Computed values

r2SCAN with spin–orbit coupling gives electron transport in WBaTeO5F2 [P21/c] (remark: The electrons are so heavy that they may hop rather than move in bands, which the calculation assumes) a largest ratio of power factor to scattering time at 600 K of 6.1 ×10¹⁰ W/(m K² s) and a largest ratio of power factor to scattering time at 900 K of 8.3 ×10¹⁰ W/(m K² s).
HSE06 with spin–orbit coupling gives p-type conduction in Sc2GeO5 [C2/c] a largest ratio of power factor to scattering time at 300 K of 9.8 ×10¹⁰ W/(m K² s), a largest ratio of power factor to scattering time at 600 K of 11 ×10¹⁰ W/(m K² s) and a largest ratio of power factor to scattering time at 900 K of 11 ×10¹⁰ W/(m K² s).
HSE06 with spin–orbit coupling predicts that p-type conduction in ordered HgTe0.8Se0.2 [R3m] has a peak thermoelectric power factor per relaxation time at 300 K for a thermopower magnitude of 100 μV/K or more of 1.7 ×10¹⁰ W/(m K² s) and a peak thermoelectric power factor per relaxation time at 600 K for a thermopower magnitude of 100 μV/K or more of 8.8 ×10¹⁰ W/(m K² s).
HSE06 with spin–orbit coupling predicts that electron transport in LaScB2O6 [R-3] has a largest ratio of power factor to scattering time at 300 K of 15 ×10¹⁰ W/(m K² s), a largest ratio of power factor to scattering time at 600 K of 28 ×10¹⁰ W/(m K² s) and a largest ratio of power factor to scattering time at 900 K of 33 ×10¹⁰ W/(m K² s).